Computed values

platinum silicide (Pt6Si5) (P2_1/m) | r2SCAN | shear modulus G 78 GPa | elastic modulus (E) 207 GPa
gallium selenide (GaSe) (Pnnm) | r²SCAN+rVV10 | shear modulus G 18 GPa | elastic modulus (E) 44 GPa
barium zinc iodide (BaZnI4) (P2_1/c) | r2SCAN | shear modulus G 6 GPa | elastic modulus (E) 15 GPa
Nb2 Si1 Te4 (P2_1/c) | r²SCAN+rVV10 | shear modulus G 28 GPa | elastic modulus (E) 68 GPa
zinc ruthenium telluride (ZnRu2Te5) (Imm2) | r²SCAN+rVV10 | shear modulus G 47 GPa | elastic modulus (E) 120 GPa
MgZnSb4 (Pc) | r2SCAN | shear modulus G 18 GPa | elastic modulus (E) 47 GPa
ZnBe3Te4 (I-42m) | r2SCAN | shear modulus G 37 GPa | elastic modulus (E) 91 GPa
As1 Ca1 Co7 Hf5 Sb7 Ta1 Ti1 (R3m) | r2SCAN | shear modulus G 75 GPa | elastic modulus (E) 187 GPa